DFT results

According to DFT (r2SCAN), CaCu5-type SrPt$_{5}$ has an elastic stiffness constant C$_{11}$ of 249 GPa, an elastic stiffness constant C$_{12}$ of 115 GPa, an elastic stiffness constant C$_{13}$ of 129 GPa, an elastic stiffness constant C$_{33}$ of 367 GPa and an elastic stiffness constant C$_{44}$ of 72.9 GPa. At the DFT (r2SCAN) level, Cs$_{3}$AmF$_{7}$ (Cm, #8) shows an Am local moment of 4.50 Bohr magnetons. At the DFT (r2SCAN) level, Y$_{3}$Rh$_{9}$Sn$_{3}$Ge$_{2}$ (P$\bar{6}$2m, #189) shows an interband ε$_{2}$ at 3 eV of 13 and an interband ε$_{2}$ at 5 eV of 11. At the DFT (r2SCAN) level, Zr$_{2}$Au$_{6}$Zn (C2/m, #12) shows an interband ε$_{2}$ at 0.5 eV of 51, an interband ε$_{2}$ at 0.75 eV of 38, an interband ε$_{2}$ at 1 eV of 30, an interband ε$_{2}$ at 1.25 eV of 24, an interband ε$_{2}$ at 1.5 eV of 21 and an interband ε$_{2}$ at 2 eV of 19.